Crystal & Symmetry & Theory & Mean Bader effective charge Q_B of Cr [e] & Mean Bader effective charge Q_B of Sn [e] & Mean Bader effective charge Q_B of Se [e] \\
\hline
SnCrSe3 & R-3 & r2SCAN meta-GGA & 1.24 & 1.11 & -0.78 \\